Relaxed structures from a DFT study of N on As's site at the Ga core of the 30° Shockley partial in GaAs (F-43m)

They can include metastable forms and reference structures, such as a clean host or a free molecule. Learned potentials proposed many of the starting structures, and made any amorphous part.

The defect in the dipole's cell (As287Ga288N, charge +2), relaxed in r2SCAN:
576
Lattice="21.4436 -19.6645 0.9696 20.3312 19.6645 -0.8532 0 0 16.0337" pbc="T T T"
As 12.492 9.411 -0.365
Ga 28.728 10.217 -0.286
As 17.195 6.137 -0.187
As 24.157 6.122 -0.151
Ga 19.517 6.942 -0.155
Ga 26.465 6.933 -0.195
As 19.487 9.398 -0.17
As 26.43 9.385 -0.209
Ga 14.825 10.22 -0.239
Ga 21.804 10.207 -0.163
As 14.851 12.684 -0.213
Ga 24.114 13.476 -0.156
As 21.926 2.853 -0.072
Ga 17.265 3.684 -0.119
Ga 24.235 3.669 -0.094
As 21.804 12.664 -0.13
Ga 17.182 13.491 -0.143
As 24.135 15.933 -0.081
As 17.245 15.95 -0.055
Ga 22.032 0.399 0.045
Ga 31.271 3.601 0.042
Ga 19.576 16.779 -0.029
As 12.969 -0.454 0.142
Ga 15.215 0.416 0.053
Ga 26.87 -2.856 0.237
Ga 12.988 -2.916 0.288
As 31.632 -3.577 0.379
Ga 10.731 -6.305 0.472
Ga 31.621 -6.063 0.491
As 10.757 -3.895 0.476
As 8.395 -7.013 0.594
Ga 6.099 -2.902 0.716
Ga 33.953 -2.747 0.851
As 6.136 -0.427 0.857
Ga 3.898 0.445 0.965
As 41.215 -0.42 1.098
Ga 38.925 0.414 1.161
As 4.21 2.888 1.203
As 34.104 -0.27 1.262
Ga 6.575 3.691 1.265
As 6.633 6.148 1.369
Ga 34.123 3.645 1.569
As 34.462 6.109 1.554
Ga 8.979 6.934 1.555
Ga 11.327 10.259 1.612
As 11.425 2.812 1.681
N 32.198 3.046 1.74
As 13.687 6.134 1.718
Ga 29.923 7.003 1.67
As 29.895 9.437 1.698
As 9.579 -0.621 1.764
Ga 13.743 3.677 1.797
As 27.636 6.129 1.793
Ga 16.015 6.949 1.802
As 15.998 9.408 1.778
As 22.962 9.39 1.838
Ga 18.323 10.215 1.831
Ga 25.273 10.2 1.802
As 25.263 12.653 1.831
As 30.145 -0.308 1.93
As 18.44 2.861 1.91
As 25.393 2.854 1.916
Ga 20.756 3.672 1.921
Ga 27.691 3.668 1.86
As 20.682 6.126 1.859
Ga 22.995 6.935 1.852
As 18.337 12.674 1.865
Ga 20.656 13.488 1.884
As 23.222 -0.421 2.047
Ga 25.524 0.4 2.008
As 20.706 15.947 1.97
Ga 23.022 16.776 1.951
As 16.28 -0.412 2.114
Ga 11.763 0.398 2.075
Ga 18.58 0.41 2.07
As 18.705 -16.788 2.215
Ga 21.021 -15.953 2.176
As 21.045 -3.689 2.191
Ga 16.412 -2.867 2.218
Ga 23.36 -2.874 2.191
As 21.1 -13.499 2.257
Ga 16.45 -12.726 2.321
Ga 23.423 -12.677 2.263
As 16.478 -10.259 2.343
As 23.453 -10.219 2.292
Ga 18.791 -9.427 2.296
Ga 25.781 -9.4 2.333
As 18.783 -6.967 2.277
As 25.783 -6.938 2.306
Ga 21.098 -6.146 2.259
As 14.118 -3.702 2.308
As 28.09 -3.634 2.281
Ga 30.418 -2.748 2.309
Ga 32.188 1.047 2.304
Ga 14.158 -6.157 2.355
Ga 28.112 -6.103 2.375
Ga 9.556 -3.01 2.407
As 30.448 -10.253 2.481
Ga 11.878 -9.438 2.473
As 11.863 -6.996 2.498
As 32.791 -6.928 2.527
Ga 7.237 -6.207 2.614
Ga 35.126 -6.126 2.738
As 7.25 -3.76 2.667
Ga 7.49 0.417 2.745
As 35.173 -3.657 2.82
Ga 37.532 -2.882 2.922
As 2.825 -0.423 2.974
Ga 0.54 0.423 3.035
As 37.766 -0.428 3.14
Ga 35.477 0.372 3.234
As 7.79 2.83 3.258
As 35.507 2.857 3.44
Ga 31.254 3.755 3.431
Ga 10.167 3.59 3.607
As 10.16 6.076 3.592
As 31.084 6.188 3.63
Ga 33.378 6.999 3.561
As 12.491 9.411 3.644
Ga 12.49 6.934 3.697
Ga 28.742 10.216 3.723
As 14.929 2.857 3.845
As 28.939 2.869 3.796
As 17.19 6.13 3.823
Ga 26.473 6.944 3.795
As 19.489 9.397 3.838
As 26.435 9.396 3.796
Ga 14.82 10.23 3.767
Ga 21.807 10.209 3.845
As 14.838 12.699 3.79
Ga 28.932 0.397 3.936
As 21.929 2.856 3.936
Ga 17.257 3.674 3.894
Ga 24.235 3.67 3.914
As 24.166 6.125 3.853
Ga 19.512 6.94 3.856
As 21.815 12.669 3.877
Ga 17.172 13.493 3.869
Ga 24.13 13.485 3.852
As 24.179 15.947 3.925
As 26.649 -0.414 4.045
Ga 22.069 0.403 4.043
As 17.225 15.952 3.962
Ga 19.552 16.778 3.984
As 19.772 -0.414 4.064
Ga 15.058 0.412 4.088
As 22.167 -16.78 4.174
Ga 17.497 -15.963 4.2
Ga 24.501 -15.949 4.182
As 17.581 -3.688 4.218
As 24.543 -3.684 4.217
Ga 19.884 -2.868 4.186
Ga 26.864 -2.857 4.248
As 12.732 -0.434 4.198
As 17.621 -13.509 4.308
As 24.579 -13.494 4.27
Ga 19.936 -12.686 4.265
Ga 26.913 -12.68 4.332
As 19.961 -10.228 4.296
Ga 22.28 -9.409 4.291
As 15.331 -6.965 4.343
As 22.27 -6.952 4.272
Ga 17.634 -6.143 4.282
Ga 24.593 -6.139 4.294
Ga 12.941 -2.883 4.301
As 13.051 -10.236 4.445
As 26.95 -10.218 4.35
Ga 15.351 -9.415 4.355
As 29.3 -6.926 4.404
As 31.663 -3.579 4.385
Ga 29.284 -9.401 4.457
Ga 10.673 -6.142 4.49
Ga 31.628 -6.063 4.492
As 10.637 -3.662 4.5
As 8.387 -6.999 4.605
Ga 6.17 -2.905 4.719
Ga 34.028 -2.842 4.844
As 6.411 -0.439 4.816
Ga 32.265 0.749 4.812
Ga 4.085 0.418 4.936
As 41.135 -0.419 5.125
Ga 38.841 0.418 5.199
As 4.238 2.875 5.2
As 34.34 -0.426 5.25
Ga 6.59 3.68 5.259
As 6.642 6.142 5.365
Ga 34.513 3.764 5.508
As 32.221 3.047 5.595
As 34.536 6.204 5.553
Ga 8.983 6.934 5.556
Ga 11.324 10.259 5.62
As 11.383 2.789 5.714
As 13.675 6.117 5.732
Ga 29.933 6.944 5.683
As 29.907 9.396 5.698
Ga 13.724 3.653 5.816
Ga 27.745 3.683 5.803
As 27.632 6.132 5.791
Ga 16.007 6.94 5.81
As 15.993 9.403 5.782
As 22.962 9.387 5.846
Ga 18.321 10.21 5.838
Ga 25.273 10.192 5.812
As 25.259 12.644 5.846
As 30.269 -0.326 5.903
As 18.445 2.861 5.917
As 25.429 2.859 5.905
Ga 20.759 3.671 5.929
As 20.686 6.126 5.866
Ga 23 6.933 5.856
As 18.338 12.67 5.868
Ga 20.659 13.486 5.887
Ga 23.029 16.781 5.944
Ga 18.598 0.41 6.042
Ga 25.508 0.406 6.04
As 20.712 15.946 5.966
As 16.305 -0.418 6.061
As 23.211 -0.415 6.071
As 18.659 -16.782 6.2
Ga 20.991 -15.954 6.174
As 21.05 -3.68 6.204
Ga 16.413 -2.872 6.21
Ga 23.364 -2.868 6.202
As 21.089 -13.499 6.263
Ga 16.5 -12.657 6.328
Ga 23.413 -12.675 6.271
As 23.449 -10.217 6.299
Ga 18.816 -9.4 6.307
Ga 25.778 -9.402 6.342
As 18.794 -6.946 6.291
As 25.781 -6.94 6.313
Ga 14.163 -6.164 6.348
Ga 21.107 -6.135 6.271
As 14.12 -3.709 6.285
As 28.089 -3.646 6.283
Ga 30.416 -2.763 6.302
Ga 11.625 0.387 6.272
As 16.508 -10.21 6.355
Ga 11.879 -9.448 6.448
As 11.866 -7.006 6.439
Ga 28.112 -6.112 6.381
As 30.448 -10.254 6.486
As 32.786 -6.928 6.538
Ga 7.232 -6.22 6.635
Ga 9.523 -3.009 6.625
As 7.225 -3.778 6.714
Ga 35.124 -6.143 6.766
As 35.168 -3.681 6.871
Ga 37.515 -2.877 6.945
As 2.861 -0.415 6.911
Ga 7.347 0.435 6.947
Ga 0.569 0.424 6.988
As 37.677 -0.415 7.196
As 9.514 -0.614 7.254
Ga 35.372 0.445 7.325
As 7.749 2.855 7.287
As 35.586 2.9 7.504
Ga 10.143 3.607 7.63
As 10.15 6.086 7.604
Ga 33.383 7 7.579
Ga 31.099 3.753 7.683
As 31.08 6.192 7.693
Ga 12.485 6.936 7.706
As 12.49 9.411 7.651
Ga 28.741 10.191 7.722
As 28.837 2.886 7.843
As 17.196 6.138 7.831
Ga 26.474 6.927 7.812
As 19.488 9.398 7.847
As 26.436 9.379 7.804
Ga 14.824 10.218 7.776
As 14.85 12.681 7.801
Ga 29.034 0.443 7.89
As 14.952 2.856 7.853
As 21.94 2.855 7.94
Ga 17.268 3.685 7.901
Ga 24.255 3.667 7.91
As 24.165 6.12 7.861
Ga 19.519 6.942 7.863
Ga 21.806 10.205 7.855
As 21.804 12.663 7.888
Ga 17.18 13.489 7.873
Ga 24.116 13.474 7.862
As 24.134 15.931 7.937
As 26.725 -0.404 8.026
As 17.245 15.948 7.961
Ga 19.575 16.779 7.987
As 19.734 -0.41 8.08
Ga 15.215 0.416 8.071
Ga 22.04 0.401 8.059
As 22.164 -16.779 8.163
Ga 17.562 -15.957 8.248
Ga 24.501 -15.953 8.175
As 17.566 -3.68 8.229
As 24.551 -3.678 8.223
Ga 19.874 -2.863 8.194
Ga 26.873 -2.854 8.249
As 12.968 -0.455 8.159
As 17.634 -13.499 8.32
As 24.579 -13.498 8.269
Ga 19.945 -12.679 8.279
Ga 26.916 -12.693 8.332
As 19.971 -10.222 8.307
Ga 22.287 -9.405 8.302
As 22.277 -6.948 8.28
Ga 17.625 -6.135 8.293
Ga 24.599 -6.135 8.301
Ga 12.988 -2.918 8.305
As 26.948 -10.228 8.356
Ga 15.342 -9.406 8.368
As 15.317 -6.954 8.356
As 29.294 -6.934 8.414
As 31.641 -3.581 8.399
As 13.034 -10.216 8.456
Ga 29.282 -9.409 8.464
Ga 10.733 -6.309 8.489
Ga 31.621 -6.065 8.504
As 10.758 -3.898 8.493
As 8.401 -7.032 8.607
Ga 6.1 -2.906 8.736
Ga 33.991 -2.807 8.87
As 6.135 -0.429 8.875
Ga 3.896 0.444 8.981
As 41.208 -0.42 9.111
Ga 38.915 0.414 9.173
As 4.2 2.888 9.218
As 34.149 -0.365 9.301
Ga 6.568 3.69 9.281
As 6.629 6.147 9.385
Ga 34.483 3.751 9.544
As 34.529 6.191 9.57
Ga 8.976 6.932 9.572
Ga 11.323 10.256 9.629
As 11.425 2.811 9.699
As 32.186 3.005 9.731
As 13.687 6.134 9.736
Ga 29.92 6.986 9.713
As 29.901 9.424 9.723
As 9.578 -0.623 9.782
Ga 13.742 3.677 9.814
As 27.633 6.128 9.814
Ga 16.015 6.949 9.819
As 15.996 9.409 9.796
Ga 18.322 10.215 9.848
Ga 25.281 10.192 9.82
As 25.267 12.646 9.848
As 18.452 2.863 9.928
As 25.404 2.854 9.932
Ga 20.773 3.671 9.94
Ga 27.703 3.675 9.877
As 20.689 6.125 9.876
Ga 23.005 6.93 9.87
As 22.968 9.386 9.855
As 18.335 12.674 9.882
Ga 20.655 13.488 9.901
As 30.053 -0.409 9.965
Ga 25.538 0.4 10.019
As 20.704 15.947 9.987
Ga 23.02 16.775 9.968
As 16.282 -0.411 10.13
As 23.232 -0.416 10.061
Ga 11.762 0.397 10.093
Ga 18.583 0.411 10.085
As 18.715 -16.788 10.232
Ga 21.027 -15.956 10.192
As 21.049 -3.68 10.207
Ga 16.413 -2.865 10.235
Ga 23.364 -2.869 10.206
As 21.1 -13.501 10.274
Ga 16.499 -12.666 10.338
Ga 23.421 -12.682 10.28
As 23.449 -10.225 10.309
Ga 18.814 -9.402 10.312
Ga 25.775 -9.412 10.35
As 25.769 -6.954 10.323
As 18.794 -6.948 10.294
Ga 21.107 -6.135 10.276
As 14.119 -3.702 10.325
As 28.057 -3.678 10.297
Ga 30.377 -2.821 10.331
As 16.506 -10.216 10.36
Ga 14.159 -6.156 10.373
Ga 28.095 -6.134 10.392
Ga 9.556 -3.013 10.424
Ga 32.167 0.664 10.425
As 30.445 -10.256 10.498
Ga 11.883 -9.443 10.494
As 11.865 -7 10.517
As 32.789 -6.932 10.545
Ga 7.244 -6.223 10.631
As 7.253 -3.772 10.683
Ga 35.129 -6.15 10.765
Ga 7.489 0.417 10.762
As 35.185 -3.69 10.853
Ga 37.537 -2.89 10.942
As 2.822 -0.422 10.989
Ga 0.537 0.424 11.05
As 37.781 -0.436 11.162
Ga 35.495 0.367 11.268
As 7.787 2.831 11.273
As 35.603 2.852 11.502
Ga 10.165 3.59 11.623
As 10.159 6.076 11.609
Ga 33.387 6.983 11.599
As 31.064 6.238 11.725
Ga 12.489 6.934 11.713
As 12.49 9.41 11.662
Ga 31.098 3.822 11.804
As 17.191 6.13 11.839
Ga 26.481 6.937 11.828
As 26.441 9.39 11.819
Ga 14.82 10.227 11.789
Ga 28.752 10.197 11.757
As 14.838 12.694 11.82
As 28.856 2.847 11.877
As 14.931 2.857 11.861
Ga 17.261 3.673 11.909
Ga 24.264 3.666 11.947
As 24.173 6.121 11.876
Ga 19.515 6.939 11.871
As 19.49 9.397 11.853
Ga 21.809 10.208 11.861
As 21.816 12.668 11.893
Ga 17.171 13.491 11.888
Ga 24.131 13.484 11.867
As 24.18 15.946 11.94
Ga 28.919 0.367 11.994
As 21.949 2.857 11.96
As 17.225 15.95 11.985
Ga 19.552 16.778 12.003
As 19.775 -0.412 12.08
As 26.632 -0.426 12.071
Ga 15.059 0.412 12.104
Ga 22.074 0.404 12.059
As 22.158 -16.779 12.2
Ga 24.494 -15.951 12.203
As 17.582 -3.686 12.236
As 24.533 -3.691 12.235
Ga 19.886 -2.866 12.203
As 12.733 -0.434 12.215
Ga 17.561 -15.963 12.256
As 17.635 -13.505 12.328
As 24.575 -13.496 12.289
Ga 19.944 -12.682 12.286
Ga 26.91 -12.683 12.35
As 19.965 -10.225 12.315
Ga 22.282 -9.41 12.31
As 22.268 -6.954 12.29
Ga 17.635 -6.14 12.3
Ga 24.589 -6.145 12.312
Ga 12.941 -2.884 12.318
Ga 26.852 -2.87 12.266
As 26.947 -10.222 12.368
Ga 15.352 -9.412 12.376
As 15.331 -6.963 12.362
As 29.297 -6.933 12.422
As 31.658 -3.584 12.408
As 13.054 -10.245 12.466
Ga 29.282 -9.406 12.476
Ga 10.674 -6.146 12.508
Ga 31.626 -6.067 12.512
As 10.637 -3.665 12.517
As 8.392 -7.013 12.628
Ga 6.17 -2.907 12.732
As 6.41 -0.44 12.831
Ga 34.035 -2.848 12.864
Ga 32.259 0.664 12.915
Ga 4.084 0.418 12.952
As 41.143 -0.42 13.143
Ga 38.853 0.42 13.221
As 4.238 2.875 13.218
As 34.38 -0.44 13.296
Ga 6.59 3.681 13.275
As 6.642 6.142 13.382
Ga 34.493 3.733 13.531
As 34.529 6.179 13.586
Ga 8.983 6.934 13.574
Ga 11.325 10.261 13.639
As 11.384 2.789 13.729
As 13.675 6.117 13.748
As 32.225 2.95 13.811
Ga 13.724 3.653 13.83
As 27.633 6.128 13.834
Ga 16.007 6.939 13.826
Ga 29.935 6.939 13.777
As 15.995 9.4 13.801
As 29.907 9.393 13.757
Ga 25.272 10.193 13.83
As 18.446 2.86 13.932
Ga 20.76 3.671 13.944
Ga 27.759 3.678 13.9
As 20.686 6.125 13.882
Ga 22.999 6.933 13.875
As 22.962 9.387 13.863
Ga 18.322 10.209 13.854
As 25.258 12.645 13.862
As 18.339 12.669 13.886
Ga 20.66 13.487 13.903
As 30.237 -0.357 13.965
As 25.44 2.858 13.965
As 20.713 15.946 13.983
Ga 23.03 16.781 13.96
As 16.305 -0.419 14.077
As 23.203 -0.418 14.092
Ga 18.598 0.409 14.058
Ga 25.496 0.402 14.065
Ga 20.993 -15.955 14.217
As 21.046 -3.683 14.223
Ga 16.413 -2.873 14.228
Ga 23.36 -2.871 14.222
As 18.665 -16.783 14.272
As 21.09 -13.5 14.287
Ga 16.491 -12.67 14.344
Ga 23.413 -12.677 14.292
As 23.446 -10.22 14.319
Ga 18.811 -9.406 14.324
As 18.79 -6.951 14.309
As 25.775 -6.947 14.331
Ga 21.103 -6.138 14.289
As 14.12 -3.711 14.303
As 28.073 -3.661 14.301
Ga 30.394 -2.785 14.324
Ga 11.625 0.388 14.288
As 16.503 -10.22 14.373
Ga 25.775 -9.406 14.361
Ga 14.162 -6.166 14.368
Ga 28.104 -6.122 14.398
As 30.448 -10.254 14.505
Ga 11.878 -9.452 14.468
As 11.866 -7.009 14.458
As 32.786 -6.926 14.558
Ga 7.23 -6.217 14.648
Ga 9.523 -3.008 14.641
As 7.225 -3.776 14.729
Ga 35.121 -6.133 14.793
As 35.159 -3.667 14.904
As 2.865 -0.415 14.929
Ga 37.511 -2.874 14.966
Ga 0.574 0.424 15.008
Ga 7.347 0.436 14.961
As 37.701 -0.414 15.219
As 9.514 -0.613 15.27
As 7.752 2.856 15.303
Ga 35.41 0.451 15.35
As 35.491 2.902 15.583
Ga 10.145 3.608 15.646
As 10.151 6.087 15.62
Ga 33.362 6.992 15.607
Ga 12.486 6.937 15.722
As 31.105 6.086 15.762
Ga 28.999 0.428 15.939
As 14.95 2.856 15.868
As 28.921 2.874 15.933
As 19.728 -0.414 16.098
As 26.702 -0.411 16.05
As 22.176 -16.78 16.193
Ga 24.509 -15.952 16.197
As 17.563 -3.685 16.247
As 24.549 -3.682 16.243
Ga 19.87 -2.868 16.213
Ga 17.494 -15.96 16.304
As 17.62 -13.507 16.34
As 24.582 -13.497 16.288
Ga 19.935 -12.686 16.3
As 19.963 -10.229 16.325
Ga 22.282 -9.409 16.321
As 22.274 -6.953 16.299
Ga 17.62 -6.142 16.311
Ga 24.596 -6.137 16.321
Ga 26.918 -12.69 16.351
As 26.95 -10.225 16.375
Ga 15.336 -9.418 16.386
As 15.314 -6.964 16.375
As 29.295 -6.929 16.431
As 13.029 -10.226 16.474
Ga 29.283 -9.405 16.483
